Formula & Symmetry & System & Method & Surface energy [J/m2] \\
\hline
PtIn & Pm$\bar{3}$m & (221) surface plane & r2SCAN meta-GGA & 0.86 \\
Ni2GaSi3 & C2221 & (120) surface, no spin & r2SCAN meta-GGA & 1.43 \\